Calculated properties

crystal & case & method & remark & ΔE$_{diss}$(0 K) [eV] \\
\hline
gas-phase dissociation ZnCl(dmp) → ZnCl + dmp & dmp: 3-dimethylaminopropyl & PBE0-D3(BJ)//ωB97X-D3(BJ) & not checked against measurements & 3.44 \\
gas-phase dissociation TeH(OEt) → Te(OEt) + H & - & PBE0-D3(BJ)//ωB97X-D3(BJ) & not checked against measurements & 2.55 \\